DFT results

V2PAsS6 (Cm), 2D sheet, 1 layer; PBE+D3(BJ); heat of formation -0.49 eV atom⁻¹